crystal  symmetry  case  method  remark  mean electron mass [electron masses]  experiment
FeGa2F9  P-3m1  -  GGA-PBE  doubtful  6.83  -
YScInAlN4  Pm  -  GGA-PBEsol  -  0.34  -
MgO6Sn2Zn  R3  -  GGA-PBE  -  0.23  -
O2PbSn  P4mm  -  rev-vdW-DF2  -  0.29  -
Al2GaInO6  R3  -  DFT-LDA  -  0.32  -
MoRb4S2Se2  Cmm2  -  GGA-PBE  doubtful  1.02  -
CaMg2O8Sr  P-1  -  GGA-PBE  -  1.72  -
Ag2AlGaTe4  I-4  -  DFT-LDA  -  0.06  -
SSb2SeTe  R3m  -  PBE+D3(BJ)  -  0.12  -
GaSe  P-6m2  -  PBE+D3  -  0.10  GaSe (phase not stated): electron mass = 1.6 m_e (along c, indirect-gap conduction band minimum)
Cd2HfO6Si  Cm  -  GGA-PBEsol  -  0.32  -
Ca2O6PbTi  I4/m  -  LDA+U  -  0.41  -
H2LiNO3  P21/c  atomically thin sheet, 2 layers  optB88-vdW  doubtful  6.85  -
NaLi3C2O6  C2/m  -  GGA-PBEsol  -  0.80  -
Cd2Mg3O6Zn  C2/m  -  AM05  -  0.22  -
AlInLa2N12Sc8  C2/m  -  rev-vdW-DF2  -  0.36  -